First-principles data

With HISS, we obtain for a Si dangling bond (backed by two Si and one O) near the interface of HfO2 on Si(001) (0.4 Å into the Si from interface 1, the upper (001) face of Si against HfO2, total charge 0, reaction: Si• + HF → Si-F + H) (remark: one path at one site in one model; an end point may not be fully relaxed; not checked against measurements) a reaction energy ΔEr with non-interacting reactants and non-interacting products of -0.27 eV.

Calculations on a Si dangling bond (backed by three Si, a centre of the Pb family) near the interface of SiO2/Si(001) (model 2) (1.2 Å into the Si from interface 2, total charge 0, reaction: Si• + H2 → Si-H + H) with LC-ωPBE (remark: one path at one site in one model; the same calculation in HSE06 missed its lab check) yield a reaction energy ΔEr with non-interacting reactants and non-interacting products of 1.01 eV.